r²SCAN+D3(BJ)-ATM run on BaTiO3 in C2/c, (001) surface, 5.9 Å film finished: conduction band minimum below the vacuum level = 1.44 eV [experimental value: BaTiO3 (phase not stated): electron affinity 3.82 eV (conduction band minimum relative to vacuum)]